| crystal | case | functional | result |
|---|---|---|---|
| first transition state (TS1) along the pathway by which HF breaks the In–P bond of In(OH)₂(H₂O)-PH₂ (a cluster representing InP) in water | no further explicit waters, etchant at 1 mol/L, a path on which the metal first binds the new group; at this point: 2 H transfers | B3LYP-D4/C-PCM | In–P distance to the leaving group 2.524 Å; magnitude of the unstable-mode frequency 736 1/cm |
| intermediate 1 in the scission of the In-P bond of InP (cluster model In(OH)₂(H₂O)-PH₂) by HF in an aqueous medium | no further explicit waters, etchant at 1 mol/L, a path on which the metal first binds the new group; at this point: with the bond whole and no new group other than water on the metal | B3LYP-D4/C-PCM | In–P distance to the leaving group 2.612 Å |
| the second intermediate in the aqueous cleavage of the In-P bond of In(OH)2(H2O)-PH2 (a cluster model of InP) by HF2⁻ | 3 further explicit waters, etchant at 1 mol/L, a path on which the metal first binds the new group; at this point: with the bond whole and a new group other than water on the metal | B3LYP-D4/C-PCM | In–P distance to the leaving group 2.763 Å; indium–fluorine distance in the new bond 2.101 Å; angle between the newly formed bond and the leaving-group bond 98 ° |
| second TS in the aqueous In-P bond-breaking reaction between HBr and the InCl₂(H₂O)-PH₂ cluster model of InP | 3 further explicit waters, etchant at 1 mol/L, its parts already together, a path on which the metal first binds the new group; at this point: H transfer | B3LYP-D4/C-PCM | In–P distance to the leaving group 2.533 Å; magnitude of the unstable-mode frequency 964 1/cm |